Simulation summary

clean Al(111), B atom (in BCl2; bonded to 2 Cl, and to 2 Al of the surface) of the adsorbed product of the step BCl3 → BCl2* + Cl*, 0.91 nm⁻² coverage
functional: RPBE ΔSCF on r2SCAN+rVV10 geometries
remark: its lab check passed, but had no case like this; the product may have lower forms
core-level B 1s binding energy (from the Fermi level, calibrated to one measured line): 189.89 eV

clean Pd(111), B atom (in B2H5; bonded to 3 H and B, and to 2 Pd of the surface; one of 2 alike) of reacted B2H6 (split into B2H5 (on Pd) and H (on Pd)), 0.95 nm⁻² coverage
functional: RPBE ΔSCF on r2SCAN+rVV10 geometries
remark: its lab check passed, but had no case like this; other products may be lower
core-level B 1s binding energy (from the Fermi level, calibrated to one measured line): 189.09 eV

bare AlN(10-10), B atom (bonded to 3 F, and to N of the surface) of intact adsorbed BF3, coverage 1.08 per nm²
functional: r2SCAN ΔSCF on r2SCAN+rVV10 geometries
remark: its lab check passed, but had no case like this; at best metastable, as a reacted form is lower; a bond of the surface opens
core-level B 1s binding energy (from the vacuum level of the adsorbate-free surface, calibrated to one measured line): 199.18 eV

trimethylsilylated α-cristobalite SiO<sub>2</sub>(101) (2.4 OSiMe3/nm², 2.4 OH/nm²), B atom (in BH3; bonded to 3 H, and to C and Si of the surface) of reacted BH3 (turned into CH6B (with CH3 from the slab, on Si)), 0.61 nm⁻² coverage
functional: HSE06 ΔSCF on r2SCAN+rVV10 geometries
remark: its lab check passed, but had no case like this; one of several forms of this termination; other products may be lower
core-level B 1s binding energy (from the vacuum level of the adsorbate-free surface, calibrated to one measured line): 193.94 eV

clean W(110), B atom (in BH2; bonded to 2 H, and to 4 W of the surface) of the adsorbed product of the step BH3 → BH2* + H*, 0.88 nm⁻² coverage
functional: r2SCAN ΔSCF on r2SCAN+rVV10 geometries
remark: its lab check passed, but had no case like this; the product may have lower forms
core-level B 1s binding energy (from the Fermi level, calibrated to one measured line): 188.21 eV

monoclinic HfO<sub>2</sub>(001) after fluorination, with 7.6 F atoms/nm² in bridge sites, B atom (bonded to 4 H and B; 1.8 Å above the adsorbate-free surface's top heavy atom) of intact adsorbed B2H6, 0.95 nm⁻² coverage
functional: PBEsol ΔSCF on r2SCAN+rVV10 geometries
remark: its lab check passed, but had no case like this; one of several forms of this termination; the surface is metastable, as it has a lower form; at best metastable, as a reacted form is lower
core-level B 1s binding energy (from the vacuum level of the adsorbate-free surface, calibrated to one measured line): 196.54 eV

bare Mo(110), B atom (bonded to 3 H, and to 3 Mo of the surface) of intact adsorbed BH3, coverage 0.89 per nm²
functional: RPBE ΔSCF on r2SCAN+rVV10 geometries
remark: its lab check passed, but had no case like this
core-level B 1s binding energy (from the Fermi level, calibrated to one measured line): 188.73 eV

clean GaN(10-10), B atom (bonded to 3 F, and to N of the surface) of intact adsorbed BF3, 1.01 nm⁻² coverage
functional: HSE06 ΔSCF on r2SCAN+rVV10 geometries
remark: its lab check passed, but had no case like this; partly dissociated, with a bond stretched by over 18%
core-level B 1s binding energy (from the vacuum level of the adsorbate-free surface, calibrated to one measured line): 198.16 eV